Calculated properties

cubic Hf3N4 (I-43d), Y substituting for Hf, 1 in 12; HSE06; calculated highest occupied to lowest unoccupied eigenvalue gap 0.000 eV
LiNbOsSn (F-43m), (110) surface, 8.9 Å film; HSE06 (remark: doubtful: it includes the strain energy of another functional's geometry); E$_{surf}$ 2.3 J/m²
ordered GeSe$_{0.5}$Te$_{0.5}$ (Cm), (010) surface plane, 6.1 Å thick layer; LAK; E$_{vac}$ − E$_{CBM}$ 4.1 eV
Ba$_{2}$CuO$_{4}$ (I4/mmm), (001) surface plane, 6.4 Å thick layer; HSE06; calculated bandgap 0.0 eV